DFT results

At the DFT-PBEsol level, a neutral P vacancy defect (site 2 of 3) in rhombohedral Ga₈P₅Sb₃ in R3, #146 (32 atoms per supercell, pure elements as reference) shows a formation energy of 1.0 eV.